First-principles data

Compound & Symmetry & Functional & Theoretical E_gap [eV] \\
\hline
Be2B3P7O24 & P-4 & r2SCAN+rVV10 & 7.12 \\
dimagnesium titanate (Mg2TiO4) & Pnma & r2SCAN meta-GGA & 4.85 \\